Calculated properties

formula, space group, system, method, remark, result
zinc orthostannate, P4122, "O-site Se, site 8d, coordination Zn ×3, Sn ×1, d_avg = 2.04 Å", G₀W₀@r2SCAN + r2SCAN relaxation energies, an unsure finite-size correction; the host's gap may be too narrow; not converged with the cell's size; not checked against measurements, (2+/4+) CTL above the VBM 0.80 eV
monoclinic zirconia, -, "Zr-site Ni, charge +1, spin 1/2, about C1 symmetry, nucleus: Zr with 7 O at 2.03 to 2.47 Å, 2.47 Å from the atom with the most spin", HSE06, "not checked against measurements; a lower, rearranged state exists", ⁹¹Zr quadrupole coupling constant C_Q -53.0 MHz; quadrupolar asymmetry parameter η_Q 0.60